Computed values

DFT-r2SCAN run on YSbO4 (P21/c) finished: static dielectric constant κ = 14.7
DFT-r2SCAN run on Ga₃LaO₇Sr (Cmm2, No. 35), 300 K finished: upper cut-off frequency enclosing 50% of the integrated spectral thermal conductivity κ(ω) = 57 cm^-1, upper cut-off frequency enclosing 90% of the integrated spectral thermal conductivity κ(ω) = 332 cm^-1
DFT-r2SCAN run on calciborite (CaB2O4) (Pccn) (remark: without LO-TO splitting) finished: ω_max(Γ) = 1454 cm^-1
DFT-HSE06 run on InSbSe3 (Pnma) finished: high-frequency dielectric constant = 10.0, RI = 3.17, Δn = 0.368, sub-bandgap reflectance = 0.270, electronic polarisability = 24.3 Å³ per formula unit